First-principles data

r2SCAN run on CsCuBr₃ in Pm3̄m finished: net moment = 0.00 μB per atom
PBE run on Tl₂NiVF₆ in I4/mmm finished: density = 6.92 g/cm³, energy above competing phases = 223 meV/atom, cohesive energy = 4.10 eV/atom, states at Fermi level = 0.99 per eV per atom
r2SCAN+rVV10 run on KSrTiOsO₆ in F4̄3m finished: largest atomic moment = 1.09 μB, magnetisation = 0.00 T, size of the spin polarisation at Fermi level = 0.0 %
PBEsol+DMFT at 600 K, paramagnetic run on Cs2FeO3 in C2/c, double counting: following, kelvin: 600 finished: gap of the paramagnet by DMFT = 0.8 eV, paramagnet's largest lasting local moment along one axis by DMFT = 3.8 μB, largest instantaneous local moment along one axis by DMFT = 3.91 μB
r2SCAN run on SrAlO(BO3) in P212121 finished: density = 3.95 g/cm³, cohesive energy = 6.38 eV/atom
r2SCAN run on Sc₂NiGa₃ in P6₃/mmc finished: volume = 16.1 Å³ per atom
PBE run on NaAlH₄ in Cmcm finished: density = 1.01 g/cm³, energy above competing phases = 11 meV/atom, cohesive energy = 2.39 eV/atom [experiment: NaAlH4 (I41/a): density 1.24 g/cm³ (298 K)]
r2SCAN run on Nb₃CAs in Pnma finished: energy of formation = -0.66 eV per atom